DFT results

formula & space group & case & theory & remark & result \\
\hline
ordered Sc2S2.5Se0.5(010) & C2/m & 7.4 Å thin film & SevenNet-0 (machine-learned potential) & - & E_surf 0.64 J/m2 \\
pyrochlore Lu2Ru2O7 & - & Mo dopant on a Ru site (Mo_Ru), 1 in every 8 substituted & r2SCAN+rVV10 & - & density of states N(E) averaged over approximately E_F ± 0.4 eV 0.219 states/eV per atom; spin polarization near the Fermi level -90.48 %; total spin moment m_s of the cell 14 Bohr magnetons; maximum local spin moment 1.294 Bohr magnetons \\
MnNi2Al3 & - & (110) film, about 8 Å thick, with Ga for the outermost Al & DFT (r2SCAN) & - & WF 4.75 eV \\
BaZn2Ga6 & P4/mmm & - & DFT-LDA & doubtful & density of states N(E) averaged over approximately E_F ± 0.4 eV 0.347 states/eV per atom \\